Q: What does r2SCAN+rVV10 give for Ti5CN4 (R-3m)?
A: The mass density is 5.34 g cm⁻³, the signed distance to the hull of all other phases (positive above) is 11 meV per atom, the E_coh per atom is 6.98 eV/atom and the D(EF) is 0.39 per eV per atom.

Experiment gives La4Ni3O10 (Fmmm) a density of 7.16 g/cm³ (powder, 298 K, from literature cell parameters, X-ray density).
Q: What does r2SCAN give for orthorhombic La4310 (Cmce, orthorhombic)?
A: The mass density is 7.15 g cm⁻³, the signed distance to the hull of all other phases (positive above) is -2 meV per atom, the E_coh per atom is 6.11 eV/atom and the D(EF) is 0.11 per eV per atom.

Measurements on SrO2 (I4/mmm) find a density of 4.78 g/cm³.
Task: estimate the r2SCAN result for monoclinic strontium peroxide (SrO2) (P21/m, monoclinic) (spin-unpolarized).
Answer: mass density 4.60 g cm⁻³ and E_coh per atom 4.58 eV/atom

Task: estimate the r2SCAN+rVV10 result for AgCd2InSe4 (I-42m).
Answer: mass density 5.66 g cm⁻³, signed distance to the hull of all other phases (positive above) 1 meV per atom and E_coh per atom 3.02 eV/atom

Task: estimate the r2SCAN result for orthorhombic LuSn2 (Cmcm, orthorhombic).
Answer: mass density 9.13 g cm⁻³, signed distance to the hull of all other phases (positive above) -24 meV per atom, E_coh per atom 4.12 eV/atom and D(EF) 0.37 per eV per atom

Task: estimate the r2SCAN result for chalcopyrite NaPN2 (I-42d).
Answer: mass density 3.16 g cm⁻³ and signed distance to the hull of all other phases (positive above) -205 meV per atom

Task: estimate the r2SCANh result for Tb2HgO4 (C2/m).
Answer: mass density 9.25 g cm⁻³ and signed distance to the hull of all other phases (positive above) -32 meV per atom

Task: estimate the r2SCAN+U result for olivine LiFeAsO4 (Pnma).
Answer: mass density 4.27 g cm⁻³ and signed distance to the hull of all other phases (positive above) 7 meV per atom